Calculated properties

[optB88-vdW//r²SCAN+rVV10] alpha-cristobalite SiO₂(101) with 4.9 surface OCH₃ sites/nm², reaction aniline → NHPh* + H* (by N-H scission, opening one of the surface's Si-O bonds), supercell area of 1.63 nm² (remark: not checked against measurements): reaction energy (from the separated reactants to the adsorbed products) = 0.79 eV
[r²SCAN+rVV10] Ca-doped orthorhombic Pbcn HfO₂ with 3.12% of cation sites doped and charge-compensating O vacancies on 1.56% of O sites, on a (001) polar-phase template at -3% epitaxial strain, in its own energetically favored orientation, one Hf₃₁CaO₆₃ quasirandom configuration (remark: not checked against measurements): calculated band gap (counting any defect levels) = 4.05 eV
[r2SCAN meta-GGA] interfacial O in the Cu(111)/Ta-TaN(0001) coincidence interface (Ta-terminated TaN, WC structure type), substituting on the most open Cu site, one solute atom per 0.66 nm², matched at 4:3 surface cells, rotated by 30°, TaN strained by -0.6% and -0.6% (remark: not checked against measurements; an idealized interface, with no sites tried inside the TaN; the solute relaxes over 1 Å off that site): segregation energy from an interstitial site in bulk Cu (negative if bound) = -2.80 eV
[HSE06 on r²SCAN geometries] amorphous oxide with a metal composition of In:Ga:Zn = 3:2:1, Ga atom (bonded to 4 O; 3.80 Å from the defect) at an O vacancy holding two H (charge 0; as two H on metals; the missing O was bonded to 2 In, 1 Ga and 1 Zn; nearest metals Zn at 1.9 Å, Ga at 2.1 Å, In at 2.5 Å, In at 3.1 Å and In at 3.6 Å) (remark: such values missed their lab check; a learned potential made the glass): quadrupole coupling C_Q of ⁷¹Ga = 29.8 MHz
[transition-state theory on HSE06-D3(BJ)//r²SCAN+rVV10] bare amorphous HfO₂ substrate, MoCl5 adsorbed on a full inhibitor layer of butanethiol (bound by BuSH → C4H9S* + H*; 0.8 per nm²), surface cell area 1.19 nm², p = 10 Pa (remark: not checked against measurements; one patch of a glass that a learned potential made; with estimated vibrations): log10 of the equilibrium fractional coverage by the intact molecule, ignoring reactions (400 °C) = 0.0
[r²SCAN+rVV10 with HSE06 band edges + a hydrogenic model with r²SCAN's band mass] α-germanium(II) telluride, substitutional Au impurity at the Ge site (Au(Ge)) (remark: spin-orbit coupling matters here, and is left out; less sure for a partly filled d or f shell; this method missed its lab check): transition level above valence band (0/-1) = 0.00 eV, transition level below conduction band (0/-1) = 0.72 eV
[r²SCAN+rVV10//rev-vdW-DF2] Ti(NH₃)F₄* dissociation into TiF₄* and NH₃* on the N/Ti-terminated TiN(100) surface (remark: this method puts whole depositions too far uphill): reaction energy (each species adsorbed separately) = 0.26 eV
[HSE06 on r²SCAN geometries] gallium mononitride (GaN) (No. 186), (0001) I1 intrinsic stacking fault (remark: not checked against measurements): fault energy = 34.5 mJ/m²
[scalar-relativistic r²SCAN] single gas-phase pair of neutral Si and Pt atoms, spin-polarized (unrestricted), lowest state found: net number of unpaired spins (2 Å apart) = 0.00
[scalar-relativistic Hartree-Fock] single gas-phase pair of neutral Be and Ni atoms, ΔE = E_pair − ΣE_atom, lowest electronic state identified (remark: not checked against measurements): interaction energy (0.8 Å apart) = 48.04 eV, interaction energy (0.9 Å apart) = 29.77 eV, interaction energy (1 Å apart) = 19.51 eV, interaction energy (1.1 Å apart) = 13.59 eV, interaction energy (1.2 Å apart) = 10.01 eV, interaction energy (1.3 Å apart) = 7.192 eV
[DFT-LDA] substoichiometric polar Pca2_1 ZrO₂ with uncompensated oxygen vacancies occupying 6.25% of the O sublattice, Zr₃₂O₆₀ cell at zero stress, coherent polarization reversal in which polar layers become spacers and vice versa (remark: not checked against measurements; an electronic state is unsure; a structure has almost no gap, so the k-mesh may be too coarse): energy of the reversed state relative to the start, with the dopants left in place = 27.2 meV per formula unit
[r²SCAN+rVV10] β-Si₃N₄(0001) surface bearing 6.0 NH₂ and 6.0 NH per nm², with adsorbed Co(CO)₃(NO), adsorbed as the whole molecule, 0.67 per square nanometre: shortest nonbonded distance from adsorbate O to surface H = 2.46 Å
[rev-vdW-DF2] the reaction Cu(dmap)2* → Cu(dmap)* + dmap* on Al-terminated θ-CuAl2(001) precovered with 5.5 CH3 per nm², 1.83 nm² cell, dmap: 1-dimethylamino-2-propoxide (remark: the surface itself rearranges; the layer rearranges into a higher form than its reference, and a lower one may exist): Cu-O distance in the transition state (breaking bond) = 2.86 Å, magnitude of the transition state's imaginary frequency (rigid slab) = 46 cm-1, net Bader charge on the adsorbate in the transition state = -2.13 e, zero-point correction to the forward barrier = -0.01 eV
[r²SCAN ΔSCF on r²SCAN+rVV10 geometries] pristine RuAl(110), C atom (bonded to H, C and S, and to Ru of the surface; one of 2 alike) of intact adsorbed thiophene, coverage 1.00 × 10¹⁴ cm⁻² (remark: its lab check passed, but had no case like this; at best metastable, as a reacted form is lower): core-level C 1s binding energy (from the Fermi level, calibrated to one measured line) = 284.23 eV
[harmonic transition-state theory on RPBE//rev-vdW-DF2] Al(C₂H₅)₃I* → Al(C₂H₅)₂I* + C₂H₅* on Al-terminated γ-TiAl(110): log10 of the forward rate constant in s⁻¹ (200 °C) = 7.4, log10 of the forward rate constant in s⁻¹ (300 °C) = 8.3, log10 of the forward rate constant in s⁻¹ (400 °C) = 9.0, log10 of the backward rate constant in s⁻¹ (300 °C, per site at unit coverages) = 7.0
[PBE0-D3(BJ)//ωB97X-D3(BJ)] pre-reactive complex for the oxidative addition reaction Co(CH₂CHCH₂)(CO)₂ + SiH₂Cl₂ → Co(CH₂CHCH₂)(SiH₂Cl)Cl(CO)₂ in the gas phase, singlet spin state (remark: not checked against measurements): enthalpy at 298 K relative to the separated reactants = -50.0 kJ/mol
[r2SCAN meta-GGA] Rh (Fm-3m), Mo on Rh's site at the top of the slip by 1/6[11-2] on (111): Bader charge of Mo (on the site nearest the fault plane) = 1.07 e, distance from Mo to its nearest atom (on the site nearest the fault plane) = 2.622 Å, Bader charge of Mo (far from the fault) = 1.08 e, distance from Mo to its nearest atom (far from the fault) = 2.667 Å, relaxation volume (far from the fault) = 1.5 Å³
[r²SCAN+rVV10] bare Ru(0001) slab, reaction Ru(EtCp)2 → C14H17Ru* + H* (by C-H scission; Ru(EtCp)2 = bis(ethylcyclopentadienyl)ruthenium) at a full inhibitor layer of butylamine (bound by BuNH2 → C4H10N* + ½ H2; 2.5 per nm²), supercell area of 1.57 nm² (remark: not checked against measurements; an unconfirmed saddle): transition-state energy (relative to the separated reactants) = 0.18 eV, activation barrier (from the adsorbed state) = 1.09 eV, shift of the transition-state energy by the inhibitor (inhibited less uninhibited surface, each at its best site) = 2.47 eV
[rev-vdW-DF2//r²SCAN+rVV10] bare W(110) slab, reaction Mo(CO)6 → Mo(CO)5* + CO* at a full inhibitor layer of (dimethylamino)trimethylsilane (bound by SiMe3(NMe2) → SiC5H14N* + ½ H2; 2.0 per nm²), supercell area of 1.48 nm² (remark: not checked against measurements; from a constrained structure, not a true saddle; the inhibitors move aside, over an unknown barrier; the top may be a constrained point on the way into the layer): transition-state energy (relative to the separated reactants) = -0.16 eV, shift of the transition-state energy by the inhibitor (inhibited less uninhibited surface, each at its best site) = 4.69 eV
[r²SCAN+rVV10] a-Al₂O₃ with OH coverage of 7.2 nm⁻², Si atom (in Cl2HSi; bonded to H and 2 Cl, and to O of the surface) of reacted SiHCl3 (split into Cl2H2OSi (with OH from the slab, with no bond to the surface) and Cl (on Al)), coverage 0.90 × 10¹⁴ cm⁻² (remark: one small patch, and a learned potential made the glass; the surface is metastable, as it has a lower form; other products may be lower): bond length Si-H = 1.46 Å, shortest bond length Si-Cl = 2.03 Å, longest bond length Si-Cl = 2.08 Å, bond length Si-O (to the surface) = 1.63 Å, height above the adsorbate-free surface's top heavy atom = 0.4 Å
[r²SCAN+rVV10 + harmonic transition-state theory on rescaled rev-vdW-DF2 geometries and vibrations] penetration of atomic oxygen into the silicon-terminated (111) surface of CoSi₂, O areal density 2.0 nm⁻², from the energetically preferred site in the top 2.58 Å to that 2.58–5.16 Å below the surface (remark: not checked against measurements; the thin clean slab is slightly more stable with its upper planes slid): log10 of the rate constant in s⁻¹ (200 °C) = 4.1, log10 of the rate constant in s⁻¹ (300 °C) = 5.7, log10 of the rate constant in s⁻¹ (400 °C) = 6.8
[CCSD(T)//PBE0-D3(BJ)] gas-phase reaction SeH(OEt) → Se + EtOH (remark: not checked against measurements): reaction enthalpy at 298 K = 89.8 kJ/mol
[r²SCAN ΔSCF] a-InGaZnO₄, O atom (of a hydroxyl; neighbours In at 2.15 Å (which has 6 O), Zn at 2.25 Å (5 O), In at 2.31 Å (6 O); H at 0.975 Å; 0.97 Å from the defect) at interstitial H (charge -1; as a hydroxyl; nearest metals Ga at 2.7 Å, In at 2.8 Å, In at 2.8 Å, Zn at 2.9 Å and In at 2.9 Å) (remark: a learned potential made the glass; it may ionize in a larger cell; metals trap two of the electrons, and in HSE06 such forms are almost never as stable as charge +1; without the cell's charged background, about 0.2 eV higher per unit of positive charge): core-level O 1s binding-energy shift (relative to its element's mean in the defect-free film) = 0.75 eV
[harmonic transition-state theory on optB88-vdW//rev-vdW-DF2] the reaction TiCl4* + SiH3* → TiCl3* + SiH3Cl* on Si-terminated C54-TiSi2(111) (remark: the same calculation in rev-vdW-DF2 missed its lab check on barriers; a pose with a barely broken bond is lower; further bonds break past the saddle): log10 of the backward rate constant in s⁻¹ (300 °C, per site at unit coverages) = 7.9
[ωB97M-V//ωB97X-D3(BJ)] gas-phase dissociation Ni(dmamp)⁻ → Ni⁻ + dmamp, dmamp: 1-dimethylamino-2-methyl-2-propoxo (remark: not checked against measurements; the double hybrid and the other functionals disagree; a ground state's spin is unsure): dissociation energy at 0 K = 2.94 eV
[HSE06 hybrid DFT] interstitial carbon close to the interface of SiO₂ with the (11̄00) face of 4H-SiC, amorphous SiO₂ side of interface 1, depth 5.7 Å, bound to 1 O and 1 Si in the +2 charge state, 1 O and 2 Si in the -2 state (remark: one site in one model; this method missed its lab check): isotropic C-13 hyperfine coupling of the atom with the most spin (charge state -1) = 64.5 MHz
[HSE06 on r²SCAN+rVV10 geometries] a free-standing (001) film of 6 cation layers cut from tetragonal (P42/nmc) Hf0.5Zr0.5O2, indexed on a 3.6 × 3.6 × 5.2 Å cell, Hf and Zr in alternate planes, with 2 × (O added as a peroxide) on each face per 26 Å² cell (remark: this method missed its lab check; the k-mesh can miss a band edge): ionisation energy (from the bulk band edge, mean of both faces) = 10.24 eV
[HSE06 on r²SCAN+rVV10 geometries] Pca2_1 ZrO₂ (001) slab in vacuum (6 cation layers), polar axis along c, under +3% biaxial strain, clean surfaces labeled by the as-cut polarization (remark: not checked against measurements): energy of the equally strained crystal that it was cut from relative to the bulk monoclinic (P21/c) phase without strain = 143.4 meV per cation
[HSE06 ΔSCF on r²SCAN geometries] β-Ga2O3 (C2/m), Si on Ga's site next to interstitial O, charge -1, on the Ga site with 4 O at 1.84 to 1.87 Å, atom: Ga with 5 O at 1.87 to 1.99 Å, 1.9 Å from the defect (remark: such values missed their lab check, which had only other elements): core-level Ga 2p binding-energy shift (relative to the same site in the perfect crystal) = -0.71 eV, core-level Ga 2p binding-energy shift (relative to the mean over Ga's sites in the perfect crystal) = -0.66 eV
[rev-vdW-DF2] *SiF₃CH₃ → *SiF₂CH₃ + *F on the Ni/Si-terminated NiSi(111) facet: Si-F distance in the transition state (breaking bond) = 1.79 Å, magnitude of the transition state's imaginary frequency (rigid slab) = 127 cm-1, net Bader charge on the adsorbate in the transition state = -0.30 e, zero-point correction to the forward barrier = -0.02 eV
[ωB97X-D3(BJ)] gaseous Mo(vinyl)F5⁻, doublet, anion of: pentafluoro(vinyl)molybdenum: Hirshfeld charge on the Mo atom = 0.85 e, Hirshfeld charge on the vinyl ligand = -0.34 e, least positive Hirshfeld charge on one F atom = -0.36 e, most positive Hirshfeld charge on one F atom = -0.25 e, Hirshfeld spin population on the Mo atom = 0.79, Hirshfeld spin population on the vinyl ligand = 0.05
[DD-PBE0 on HSE06 geometries] MgO (Fm-3m), B on Mg's site, charge 0, spin 1/2, about C3v symmetry, nucleus: O with 6 Mg at 2.09 to 2.12 Å, 2.99 Å from the atom with the most spin: isotropic ¹⁷O hyperfine coupling a = -5.95 MHz, axial ¹⁷O hyperfine coupling b (A∥ = a + 2b) = -0.35 MHz, quadrupole coupling eQVzz/h of ¹⁷O = 0.49 MHz, net spin on the atom (in its Voronoi cell) = 0.002 electrons